First-principles data

## Ag3Mn3VSe8 (space group R-3m, #166), neutral native vanadium interstitial, periodic cell with 30 atoms
PBEsol results
density of states N(E) averaged over approximately EF ± 0.4 eV: 0.543 states/eV per atom
DOS spin polarization near EF: 40.98 %
M_tot per cell: 30.75 μ_B
maximum atom-resolved spin moment: 3.732 μ_B

## Ca2ZrSnN4 (space group P2/m, #10)
r2SCAN results
mean nearest-neighbour (NN) distance of nitrogen for a coordination number of 6: 2.374 Å

## Si5Ge4Sn (space group C2, #5), neutral V_Sn defect, 40-site supercell, all Δμ = 0 relative to the elemental phases
r2SCAN results
formation enthalpy: 3.62 eV

## GdNbO4 (gadolinium niobate) (space group P2/c, #13)
PBEsol results
average volume per atom: 12.4 Å^3/atom

## MnSb2O6 (manganese antimonate) (space group P-31m, #162), (11-20) face, 10.4 Å thick film
PBEsol results
E_surf: 1.26 J m-2

## BaAlSnH (space group P3m1), (11-20) surface, 9.1 Å film
HSE06 results
IP: 4.04 eV

## NdOI (space group P4/nmm)
PBEsol+SOC results
maximum atom-resolved spin moment: 2.830 μ_B
maximum absolute local orbital moment: 2.259 μ_B

## Sc4RhInGa2(11-20) surface (space group R-3m, #166), 4.7 Å thick film
HSE06 results
remark: doubtful: it includes the strain energy of another functional's geometry
E_surf: 1.10 J m-2

## La8SbPTe6 (space group C2/m, #12)
TM results
density of states N(E) averaged over approximately EF ± 0.4 eV: 0.538 states/eV per atom

## Rb2LiIrH6(11-20) surface (space group P-3m1, #164), 8.9 Å thick film
r2SCAN results
CBM depth below vacuum: 1.68 eV

## SrTe2 (space group I4/mcm), (100) surface, 6.9 Å film
r²SCAN+SOC results
IP: 5.22 eV

## Mg5Pt6In (space group Immm)
PBEsol results
lowest zone-center optical phonon frequency (negative if imaginary): 77.56 cm-1